Simulation summary

Q: What does GFN1-xTB (tight binding) give for monoclinic SnSi4C5 (Cm, no. 8) (remark: doubtful)?
A: The CBM effective mass is 0.42 mₑ.

Q: What does MACE-MPA-0 (machine-learned potential) give for hexagonal Ru6PtNi intermetallic (P-6m2, no. 187)?
A: The volume is 14 A^3/atom.

Task: estimate the GW (G0W0 from LDA) result for trigonal Al3PAs2 (P3m1, no. 156).
Answer: theoretical minimum vertical band gap 2.552 eV

Task: estimate the SevenNet-0 (machine-learned potential) result for tetragonal Ba2SbTaO6 (P4/mmm, no. 123).
Answer: Hill shear modulus 54.59 GPa, Young's modulus (Voigt–Reuss–Hill average) 141.4 GPa, elastic constant C11 246.4 GPa, elastic constant C12 78.72 GPa, elastic constant C13 59.73 GPa and elastic constant C33 169.8 GPa

Q: What does PET-OMat-S (machine-learned potential) give for tetragonal CSi5 (I-4m2, no. 119) (shear strain of +2.25% between the [100] and [001] directions)?
A: The energy relative to the unstrained structure is 2.260 meV atom⁻¹ and the shear stress is 1.887 GPa.

Task: estimate the PET-OMat-S (machine-learned potential) result for rhombohedral Mn2PCl (R-3m, no. 166) (remark: doubtful: it relaxed to a cell whose proportions differ from the given one's by over 8%).
Answer: softest optical mode frequency at q = 0 (negative if unstable) -64.19 1/cm

Q: What does PBE give for triclinic sodium orthostannate (P-1, no. 2) (remark: doubtful)?
A: The directional harmonic mean hole mass ⟨1/mh*⟩⁻¹ is 7.569 mₑ.

Q: What does HSE06 give for tetragonal lead zirconium tin oxide (Pb3ZrSn2O9) (P4mm, no. 99)?
A: The theoretical bandgap energy is 3.1 eV.